crystal & space group & functional & remark & energy of mixing ΔE$_{mix}$ (reference states: TiNi$_2$Si$_6$ and ZrNi$_2$Si$_6$, both in space group Immm) [meV/atom] \\
\hline
ZrTiNi$_4$Si$_{12}$ & C2/m & DFT (LDA) & doubtful: it includes the strain energy of another functional's geometry & 8.995 \\